Computed values

crystal & symmetry & case & theory & remark & E$_{form}$ [eV atom⁻¹] & experiment \\
\hline
HfGe2SiO8 & C2/m & - & SevenNet-0+D3(BJ) (machine-learned potential) & - & -2.41 & - \\
Fe$_{2}$BiSb$_{2}$O$_{7}$ & P2$_{1}$ & - & PBE+U & - & -1.57 & - \\
rutile VO2 & P42/mnm & - & TPSS & - & -2.32 & formation enthalpy = -713 kJ/mol (tetragonal) \\
TaSi$_{4}$C$_{5}$ & R3m & - & LAK & doubtful: it includes the strain energy of another functional's geometry & -0.14 & - \\
LiBiSe$_{3}$ (lithium bismuth selenide) & R$\bar{3}$c & - & GGA-PBE & - & -0.25 & - \\
ScSbSeTe$_{2}$ & - & atomically thin sheet & GGA-PBEsol & - & -0.71 & - \\
HoNiSb & F-43m & - & MACE-MPA-0 (machine-learned potential) & - & -0.91 & - \\
Sr$_{2}$BiNbO$_{6}$ (strontium bismuth niobium oxide) & P4/mmm & - & r²SCAN & doubtful: it includes the strain energy of another functional's geometry & -2.45 & - \\
W2IrCu & Pmm2 & - & GGA-PBE & - & 0.02 & - \\
CdMgSSe & P3m1 & - & GGA-PBE & - & -0.98 & - \\
rutile GeO2 & P42/mnm & - & SevenNet-0+D3(BJ) (machine-learned potential) & - & -1.76 & formation enthalpy = -138.6 kcal/mol, or -2.003 eV/atom (tetragonal, 298 K) \\
Al$_{4}$PAs$_{3}$ & Pc & - & MACE-MPA-0 (machine-learned potential) & - & -0.52 & - \\
BaAl$_{2}$SnO$_{6}$ (barium aluminum tin oxide) & I$\bar{4}$2m & - & MACE-MPA-0 (machine-learned potential) & - & -2.44 & - \\
Al$_{2}$BN$_{3}$ & P6$_{3}$mc & - & DFT-LDA & doubtful: it includes the strain energy of another functional's geometry & -1.43 & - \\
MoReS$_{6}$ (molybdenum rhenium sulfide) & P4/m & - & GGA-PBEsol & - & -0.25 & - \\
PbPt$_{3}$S$_{4}$Se$_{4}$ & P2/m & - & DFT-LDA & doubtful: it includes the strain energy of another functional's geometry & -0.33 & - \\
CaSiN$_{2}$ & P$\bar{6}$m2 & - & optB88-vdW & doubtful: it includes the strain energy of another functional's geometry & 0.60 & - \\
Sr$_{3}$Hg intermetallic & Fm$\bar{3}$m & - & GGA-PBE & - & -0.08 & - \\
Os$_{2}$P$_{2}$NCl & Pc & - & GGA-PBE & - & 0.11 & - \\
Ag$_{2}$Cu$_{7}$Sn$_{3}$ intermetallic & P3m1 & - & GGA-PBEsol & - & 0.06 & - \\
Hf2ZrS6 & P-3m1 & - & DFT-LDA & - & -1.82 & - \\
KAgGeS3 & P21 & - & r2SCAN+D3(BJ) & doubtful: it includes the strain energy of another functional's geometry & -0.74 & - \\
ZrTiPtSe$_{6}$ (zirconium titanium platinum selenide) & R3 & - & PW91 & doubtful: it includes the strain energy of another functional's geometry & -0.90 & - \\
GeSSe & P3m1 & - & rev-vdW-DF2 & - & -0.22 & - \\
HfNiGe (hafnium nickel germanide) & F$\bar{4}$3m & - & GGA-PBE & - & -0.74 & - \\
Tm2Hf2V4Si7 & I4/mmm & - & GGA-PBE & - & -0.60 & - \\
LiW$_{6}$Se$_{8}$ (lithium tungsten selenide) & R$\bar{3}$ & - & vdW-DF-cx & - & -0.38 & - \\
tetragonal SrSnO3 & I4/mcm & - & GGA-PBE & - & -2.19 & - \\
BaLa$_{2}$MnO$_{5}$ (barium lanthanum manganese oxide) & I4/mcm & - & PBE+U & - & -3.22 & - \\
CrNbN2 & R-3m & - & GGA-PBEsol & - & -0.87 & - \\
In$_{3}$GaAl$_{4}$O$_{12}$ (indium gallium aluminum oxide) & R3 & - & DFT-LDA & doubtful: it includes the strain energy of another functional's geometry & -2.79 & - \\
HfZrSiPd & Pm & - & GGA-PBEsol & - & -0.71 & - \\